Calculated properties

| crystal | symmetry | system | functional | remark | result |
|---|---|---|---|---|---|
| bcc Fe | Im-3m | (001) surface, 9.9 Å film | r2SCAN+rVV10 | - | density of states within about 0.2 eV of the Fermi level 0.646 states/eV per atom; spin polarisation near the Fermi level -60.74 %; largest spin moment on one atom 3.149 μB |
| MnCo(110) slab | Pm-3m, #221 | 6.0 Å slab | DFT (r2SCAN) | - | density of states within about 0.2 eV of the Fermi level 0.907 states/eV per atom; spin polarisation near the Fermi level 15.57 %; largest spin moment on one atom 3.718 μB |
| β-WP2 | - | - | PW91 | - | density of states within about 0.2 eV of the Fermi level 0.180 states/eV per atom |
| Ru2IrCo | I4/mmm | - | DFT-PBEsol | - | density of states within about 0.2 eV of the Fermi level 1.249 states/eV per atom; mean Fermi velocity 4.128 10⁵ m/s |
| BaSr | - | (010) surface slab, approximately 13 Å thick, {110} in cubic notation | DFT-PBEsol | - | density of states within about 0.2 eV of the Fermi level 1.188 states/eV per atom |
| orthorhombic PtSi | Pnma | (100) surface, 5.6 Å film | optB88-vdW | - | density of states within about 0.2 eV of the Fermi level 0.570 states/eV per atom |
| AlCu(100) slab | C2/m, #12 | 4.3 Å slab | DFT (LDA) | - | density of states within about 0.2 eV of the Fermi level 0.251 states/eV per atom |
| Ti2GeSi3(001) slab | P2/c, #13 | 6.4 Å slab | DFT-PBE | - | density of states within about 0.2 eV of the Fermi level 0.836 states/eV per atom |
| WC-type NbN | - | - | DFT-PBE | - | density of states within about 0.2 eV of the Fermi level 0.115 states/eV per atom |
| rock-salt ScSb | Fm-3m | - | DFT (LDA) | - | density of states within about 0.2 eV of the Fermi level 0.184 states/eV per atom; mean Fermi velocity 6.955 10⁵ m/s |
| SnMoSSe3 | Cm, #8 | two-dimensional crystal, 2-layer | DFT (LDA) | doubtful | density of states within about 0.2 eV of the Fermi level 0.392 states/eV per atom |
| WMo4(010) slab | Fmmm, #69 | 8.9 Å slab | DFT-PBEsol | - | density of states within about 0.2 eV of the Fermi level 0.915 states/eV per atom |
| TaNbAsP(010) slab | Imm2, #44 | 6.8 Å slab | DFT (r2SCAN) | - | density of states within about 0.2 eV of the Fermi level 0.435 states/eV per atom |
| BaAg2As2 | I4/mmm, #139 | - | DFT-PBE | - | density of states within about 0.2 eV of the Fermi level 0.380 states/eV per atom |
| MoP2 | C2/m, #12 | - | DFT-PBEsol | - | density of states within about 0.2 eV of the Fermi level 0.225 states/eV per atom |
| Ti5MoN6(100) slab | C2/m, #12 | 4.5 Å slab | BLYP | - | density of states within about 0.2 eV of the Fermi level 0.745 states/eV per atom |
| MgPb | P4/mmm, #123 | - | PW91 | - | density of states within about 0.2 eV of the Fermi level 0.449 states/eV per atom; mean Fermi velocity 11.91 10⁵ m/s |
| PdTe2 | - | (10-10) surface slab, thickness ≈ 11 Å, I substituted for the outermost Te | DFT (r2SCAN) | - | density of states within about 0.2 eV of the Fermi level 0.265 states/eV per atom |
| Zr2Si(101) slab | I4/mcm, #140 | 6.2 Å slab | DFT-PBEsol | - | density of states within about 0.2 eV of the Fermi level 1.060 states/eV per atom |
| Ta2Nb2C3(11-20) slab | R3m, #160 | 6.2 Å slab | DFT-PBE | - | density of states within about 0.2 eV of the Fermi level 0.697 states/eV per atom |
| orthorhombic NiGe(100) slab | Pnma, #62 | 8.1 Å slab | DFT-PBE | - | density of states within about 0.2 eV of the Fermi level 0.544 states/eV per atom |
| ZnSiTe3 | R3m, #160 | two-dimensional crystal, 3-layer | DFT (LDA) | - | density of states within about 0.2 eV of the Fermi level 0.476 states/eV per atom |
| CuAl5 | - | (001) surface slab, approximately 13 Å thick, {111} in cubic notation | DFT-PBEsol | - | density of states within about 0.2 eV of the Fermi level 0.379 states/eV per atom |
| Si2CGe(11-20) slab | R3m, #160 | 10.0 Å slab | DFT-PBEsol | - | density of states within about 0.2 eV of the Fermi level 0.319 states/eV per atom |
| WGeSi | C2/m | (001) surface, 6.0 Å film | DFT-PBEsol | - | density of states within about 0.2 eV of the Fermi level 0.640 states/eV per atom |
| CaAlSi | - | (11-20) surface slab, ~10 Å thick, indexed on the ordered crystal's axes, outermost Ca replaced by Cd | PBE+D4 | - | density of states within about 0.2 eV of the Fermi level 0.464 states/eV per atom |
| MnNiSeTe | P3m1, #156 | - | DFT-PBE | doubtful | density of states within about 0.2 eV of the Fermi level 0.470 states/eV per atom; mean Fermi velocity 3.902 10⁵ m/s; spin polarisation near the Fermi level 38.26 %; largest spin moment on one atom 3.688 μB |
| IrPd3(010) slab | P2_1/m, #11 | 5.8 Å slab | PW91 | - | density of states within about 0.2 eV of the Fermi level 1.865 states/eV per atom |
| TiTaRu4Al2(11-20) slab | R-3m, #166 | 8.6 Å slab | DFT-PBEsol | - | density of states within about 0.2 eV of the Fermi level 0.536 states/eV per atom |
| ScVB2(010) slab | P2_1/m, #11 | 9.2 Å slab | r2SCAN+rVV10 | - | density of states within about 0.2 eV of the Fermi level 0.583 states/eV per atom |
| Ni2GeSi(010) slab | Pmc2_1, #26 | 11.5 Å slab | RPBE | - | density of states within about 0.2 eV of the Fermi level 0.504 states/eV per atom |
| MoFe2B4 | Immm | (001) surface, 6.3 Å film | DFT-PBEsol | - | density of states within about 0.2 eV of the Fermi level 0.576 states/eV per atom; spin polarisation near the Fermi level -26.53 %; largest spin moment on one atom 1.566 μB |